amorphous In-Zn-O with In:Zn = 1:1, O atom (bonded to 3 In and 1 Zn; 3.36 Å from the defect) at an O vacancy holding one H (charge +1; as H on metal; the missing O was bonded to 4 In; nearest metals In at 2.1 Å, In at 2.2 Å, In at 2.2 Å, In at 2.4 Å and Zn at 3.5 Å) by LAK on r2SCAN geometries (remark: such values missed their lab check; a learned potential made the glass) => quadrupole coupling C_Q of ¹⁷O -3.55 MHz